First-principles data

Formula & Symmetry & Case & Functional & Result \\
\hline
K$_{3}$NaS$_{2}$ & P$\bar{4}$m2 & - & SevenNet-0 (machine-learned potential) & lowest optical phonon frequency at Γ (imaginary shown as negative) 51.04 cm⁻¹ \\
SrLi$_{4}$P$_{2}$ & R$\bar{3}$m & - & DFT (PBEsol) & lowest optical phonon frequency at Γ (imaginary shown as negative) 118.5 cm⁻¹ \\
CaPdSi & P4/nmm & - & DFT (PBEsol) & lowest optical phonon frequency at Γ (imaginary shown as negative) 106.5 cm⁻¹; e-ph resistivity at 300 K (I ∥ ab) 23.46 micro-ohm cm; phonon-limited electrical resistivity ρ$_{c}$ at 300 K 52.19 micro-ohm cm; λ$_{ep}$ 0.486; average distance an electron travels between collisions at 300 K 5.255 nm \\
LaCu$_{2}$Si & R$\bar{3}$m & - & MACE-MPA-0 (machine-learned potential) & lowest optical phonon frequency at Γ (imaginary shown as negative) 77.05 cm⁻¹ \\
Hf$_{2}$NbCN$_{2}$ & I4mm & - & PET-OMat-S (machine-learned potential) & lowest optical phonon frequency at Γ (imaginary shown as negative) 122.3 cm⁻¹ \\
Mg$_{2}$AgGaTe$_{4}$ & I$\bar{4}$2m & +3% uniaxial strain along [001] & HSE06 hybrid DFT & lowest optical phonon frequency at Γ (imaginary shown as negative) 42.71 cm⁻¹ \\
HfPt$_{2}$ & I4/mmm & - & PET-OMat-S (machine-learned potential) & lowest optical phonon frequency at Γ (imaginary shown as negative) 86.73 cm⁻¹ \\
MgZr$_{3}$N & Pmmm & - & r2SCAN meta-GGA & lowest optical phonon frequency at Γ (imaginary shown as negative) 133.7 cm⁻¹ \\